DFT results

Crystal; Space group; Functional; Result
Tl2ZnSiP4; I-42m; HSE; "D_calc 5.683 g/cm³; mean nearest-neighbor separation 2.367 Å; a-axis length 5.689 Å; lattice constant c 11.31 Å; average Tl-site bond length (4 nearest neighbors) 2.574 Å"
GaAlNi4Zr4Sb2; I-4; HSE; "D_calc 7.248 g/cm³; mean nearest-neighbor separation 2.562 Å; a-axis length 5.994 Å; lattice constant c 11.99 Å; mean Ga–neighbor distance (10 nearest neighbors) 2.823 Å; mean Al–neighbor distance (10 nearest neighbors) 2.816 Å"
ZnPt4Ag3; I4/mmm; r²SCAN; "D_calc 15.48 g/cm³; mean nearest-neighbor separation 2.767 Å; a-axis length 3.974 Å; lattice constant c 15.89 Å; average Ag-site bond length (12 nearest neighbors) 2.822 Å"
Co4Sb4TeSe3; R3; HSE; "D_calc 8.157 g/cm³; mean nearest-neighbor separation 2.485 Å; a-axis length 8.568 Å; lattice constant c 10.44 Å; mean Co–neighbor distance (6 nearest neighbors) 2.506 Å"
Au2ZrHf; P4mm; r²SCAN; "D_calc 14.06 g/cm³; mean nearest-neighbor separation 2.861 Å; a-axis length 3.518 Å; lattice constant c 6.336 Å; average Au-site bond length (14 nearest neighbors) 3.122 Å"
Zn2Sc; P6/mmm; GGA-PBEsol; "D_calc 5.836 g/cm³; mean nearest-neighbor separation 2.630 Å; a-axis length 4.294 Å; lattice constant c 3.131 Å; average Sc-site bond length (16 nearest neighbors) 3.127 Å"
Ga2Ag3Dy; P6/mmm; GGA-PBEsol; "D_calc 9.088 g/cm³; mean nearest-neighbor separation 2.759 Å; a-axis length 5.566 Å; lattice constant c 4.260 Å; average Ag-site bond length (8 nearest neighbors) 2.726 Å"
MoZnN2; P63/mmc; r²SCAN; "D_calc 8.007 g/cm³; mean nearest-neighbor separation 2.134 Å; a-axis length 2.909 Å; lattice constant c 10.72 Å; average Zn-site bond length (6 nearest neighbors) 2.178 Å"
Cd2HgS2Te; Imm2; r²SCAN; "D_calc 5.980 g/cm³; mean nearest-neighbor separation 2.611 Å; a-axis length 4.346 Å; unit-cell parameter b 4.352 Å; lattice constant c 18.12 Å; average Hg-site bond length (4 nearest neighbors) 2.701 Å"
PtPd5Co2; I4/mmm; r²SCAN; "D_calc 12.27 g/cm³; mean nearest-neighbor separation 2.701 Å; a-axis length 5.402 Å; lattice constant c 7.840 Å; mean Pt–neighbor distance (12 nearest neighbors) 2.725 Å; mean Pd–neighbor distance (12 nearest neighbors) 2.725 Å"
V2TaN3; R32; r²SCAN; "D_calc 9.633 g/cm³; mean nearest-neighbor separation 2.100 Å; a-axis length 4.873 Å; lattice constant c 8.169 Å; average V-site bond length (6 nearest neighbors) 2.117 Å"
Ag3CaB; P-6m2; r²SCAN; "D_calc 6.733 g/cm³; mean nearest-neighbor separation 2.530 Å; a-axis length 5.566 Å; lattice constant c 3.443 Å; average Ag-site bond length (2 nearest neighbors) 2.359 Å"